First-principles data

When YMgO (Cmce, orthorhombic) is calculated with r²SCAN, the magnetic moment is 0.00 Bohr magnetons per atom.
When IrGa₃ (P4₂/n, tetragonal) is calculated with r²SCANh, the magnetic moment is 0.00 Bohr magnetons per atom.
When CaCu₂Ga₂ (P4/nmm, tetragonal) is calculated with r²SCAN, the magnetic moment is 0.00 Bohr magnetons per atom.
We ran r²SCAN on Sc₂Ti₂O₇ (C2/m, monoclinic) and found that its magnetic moment is 0.00 Bohr magnetons per atom.
When Li₃V₅O₁₀ (P1, triclinic) is calculated with r²SCAN+U (remark: the magnetic order is undecided), the magnetic moment is 0.00 Bohr magnetons per atom.
We ran r²SCAN on Fe₂Zn₅ (R3̄m, rhombohedral) (remark: the magnetic order is undecided) and found that its magnetic moment is 0.77 Bohr magnetons per atom.
We ran HSE06+D3 on Cu₂BeSnSe₄ (I4̄, tetragonal) and found that its magnetic moment is 0.00 Bohr magnetons per atom.
When Mg₈Zn₃GeTe₁₂ (P1, triclinic) is calculated with r²SCAN+rVV10, the magnetic moment is 0.00 Bohr magnetons per atom.